{"compound": "As6 B1 Ga1 In4", "space_group": "P1, no. 1", "system": "neutral gallium-on-indium antisite (Ga_In) (site 4 of 4), 36-atom supercell", "method": "r2SCAN", "mean outward displacement of first-shell atoms from the defect site [Å]": -0.139, "maximum change in position of a host atom [Å]": 0.165}
{"compound": "As4 Au1 La2 Ni3", "space_group": "P-4m2, no. 115", "system": "neutral arsenic vacancy (V_As) (site 3 of 3), 40-atom supercell", "method": "r2SCAN", "mean outward displacement of first-shell atoms from the defect site [Å]": -0.291, "maximum change in position of a host atom [Å]": 2.317}
{"compound": "Na5PuO6", "space_group": "C2/m", "system": "neutral Pu-on-Na antisite (site 2 of 3), 36-atom cell", "method": "PBEsol", "mean outward displacement of first-shell atoms from the defect site [Å]": -0.275, "maximum change in position of a host atom [Å]": 0.354}
{"compound": "N6 Ta1 Ti5", "space_group": "C2/m, no. 12", "system": "neutral titanium vacancy (V_Ti) (site 2 of 3), 36-atom supercell", "method": "r2SCAN", "mean outward displacement of first-shell atoms from the defect site [Å]": 0.054, "maximum change in position of a host atom [Å]": 0.124}